r²SCAN gives YNiGaAl3 (Cmcm) a volume of 16.9 Å³/atom.
r²SCAN+rVV10 gives RbHgF (P4/nmm) a volume of 25.1 Å³/atom.